Computed values

Ta substituting for Cu at the Σ5 (310)[001] symmetric tilt grain boundary in θ-CuAl2 (one solute atom per 0.91 nm²) was studied in RPBE (remark: not checked against measurements; a lower, rearranged form isn't counted), where its impurity segregation energy at the most favourable site with respect to a substitutional lattice site in bulk CuAl2 (negative = exothermic) equals -0.45 eV.